Q: What does rev-vdW-DF2 give for Sc2STe2 [R-3m, no. 166] (-1.6% biaxial strain parallel to (0001))?
A: The DOS within ~0.2 eV of E_F is 0.241 states/eV per atom, the strain-induced change in total energy is 3.959 meV per atom and the direction-averaged in-plane stress σ_ip (positive for tension) is -1.481 GPa.